Computed values

Formula & Space group & Case & Method & Result \\
\hline
tetragonal Ge$_2$MgY$_2$ & P4/mbm & - & PBEsol & volumetric mass density 5.31 g/cm3; DOS(E$_F$) 0.31 per eV per atom \\
LiCu2Si & Fm-3m & (110) surface & RPBE & hydrogen adsorption energy calculated with the RPBE functional -0.39 eV \\
orthorhombic C$_2$OsY$_2$ & Pnma & - & r2SCAN+rVV10 & γ (most stable face and termination) 1.56 J/m²; electron work function for the energetically most favorable surface orientation and termination 3.51 eV \\
Zn4TeSe3 & Pmm2 & - & r2SCAN+rVV10 & average volume per atom 24 Å³ per atom \\